orthorhombic ScCoC₂ in No. 38
functional: DFT-r2SCAN
volume: 10.4 Å³/atom